First-principles data

Hg₃S₂Se (space group Cm), neutral Hg vacancy (next to 3 S and 1 Se), 36-atom cell, from the pure elements
functional: vdW-DF3-opt2
remark: doubtful: it includes the strain energy of another functional's geometry
ΔEf: 1.96 eV

PbO (space group I4/m), neutral O vacancy, 24-atom cell, Pb-rich
functional: r2SCAN+rVV10
ΔEf: 1.03 eV

Rb₂ThCl₂I₄ (space group C2/m), neutral antisite I on the Cl sublattice, 36-atom cell, from the pure elements
functional: HSE06
ΔEf: 1.11 eV

CuMnZrS4 (space group Imma), neutral Mn-on-Zr antisite, 28-atom cell, from the pure elements
functional: HSE06
remark: doubtful: it includes the strain energy of another functional's geometry
ΔEf: 3.48 eV

Fe₃Pt₄PdNi₄ (space group Pm), neutral antisite Pt on the Fe sublattice (next to 5 Ni and 7 Pt), 24-atom cell, from the pure elements
functional: r2SCAN
ΔEf: 0.90 eV

ordered In₀.₅Ga₀.₅Se₀.₅Te₀.₅ (space group P3m1), neutral antisite Ga on the In sublattice (site 3 of 3), 36-atom cell, from the pure elements
functional: PBEsol
remark: doubtful: it includes the strain energy of another functional's geometry
ΔEf: -0.10 eV

ordered Sr₀.₅Ca₀.₅Ag (space group Pmma), neutral Sr self-interstitial, 32-atom cell, from the pure elements
functional: PBEsol
ΔEf: 2.31 eV

ordered W₀.₅Mo₀.₅Se₂ (space group R3m), neutral Se vacancy (site 3 of 4), 24-atom cell, from the pure elements
functional: rVV10
ΔEf: 2.83 eV

Fe3RhCo2 (space group P4/mmm), neutral Rh vacancy, 24-atom cell, from the pure elements
functional: r2SCAN
ΔEf: 1.99 eV

Pd2NiZn (space group Fm-3m), neutral Ni-on-Pd antisite, 32-atom cell, from the pure elements
functional: PBEsol
ΔEf: 0.60 eV

RaMnTeO₆ (space group P312), neutral interstitial Ar, 27-atom cell, from the pure elements
functional: r2SCAN
ΔEf: 2.18 eV

LaNi₂GeN (space group C2/c), neutral Ge vacancy, 30-atom cell, from the pure elements
functional: r2SCAN
ΔEf: 2.77 eV

ordered Ga₀.₅Al₀.₅Sb (space group C222), neutral interstitial H, 24-atom cell, from the pure elements
functional: PET-OMat-S (machine-learned potential)
ΔEf: 1.07 eV

Ca2RuRh3Si4 (space group P-4m2), neutral Ru interstitial, 30-atom cell, from the pure elements
functional: MACE-MPA-0 (machine-learned potential)
ΔEf: 1.60 eV

Pd₁₃In₃ (space group Amm2), neutral Pd vacancy (site 5 of 7), 32-atom cell, Pd-rich
functional: r2SCAN+D3(BJ)-ATM
ΔEf: 1.38 eV

V2CoNi2Si4 (space group P3m1), neutral Si vacancy (next to 1 Co, 3 Ni and 6 Si), 36-atom cell, from the pure elements
functional: SevenNet-0 (machine-learned potential)
ΔEf: 1.27 eV

BaRh2P2 (space group I4/mmm), neutral Rh-on-P antisite, 25-atom cell, from the pure elements
functional: SCAN
remark: doubtful: it includes the strain energy of another functional's geometry
ΔEf: 1.41 eV

Co2Ga3 (space group P-3m1), neutral Ga interstitial, 30-atom cell, Ga-rich
functional: PBEsol
ΔEf: 0.09 eV

Ba5Ag3 (space group Fmmm), neutral Ba interstitial, 32-atom cell, Ba-rich
functional: HSE06
remark: doubtful: it includes the strain energy of another functional's geometry
ΔEf: 1.95 eV

ordered In₀.₇₅Al₀.₂₅As (space group Amm2), neutral In vacancy (site 2 of 2), 32-atom cell, from the pure elements
functional: MACE-MPA-0 (machine-learned potential)
ΔEf: 1.97 eV

RuCu₃S₄ (space group I4̄2m), neutral antisite Cu on the Ru sublattice, 32-atom cell, from the pure elements
functional: PBEsol
ΔEf: 0.24 eV

HfGe₃O₈ (space group P2/m), neutral interstitial Li, 48-atom cell, from the pure elements
functional: AM05
remark: doubtful: it includes the strain energy of another functional's geometry
ΔEf: -0.24 eV

TiTaNi2Si2 (space group Amm2), neutral Si vacancy (10-fold site), 24-atom cell, from the pure elements
functional: HSE06
remark: doubtful: it includes the strain energy of another functional's geometry
ΔEf: 2.26 eV

Ca₆ZnAl (space group C2/m), neutral Al vacancy, 32-atom cell, from the pure elements
functional: PBEsol
remark: doubtful
ΔEf: 0.92 eV